| Crystal | Symmetry | Method | Transport spin polarization (negative if minority spins dominate) [%] | ωp,min over all directions [eV] | Maximum plasma frequency over all directions [eV] | ρ0λ [10⁻¹⁶ Ω m²] | Product of bulk resistivity and mean free path along the most favourable axis [10⁻¹⁶ Ω m²] | ρ × λ (worst-case axis) [10⁻¹⁶ Ω m²] |
|---|---|---|---|---|---|---|---|---|
| Cu₄Zn₃Al | Im3̄m | DFT (r2SCAN) | 0.00 | 8.32 | 8.32 | 9.2 | 9.2 | 9.2 |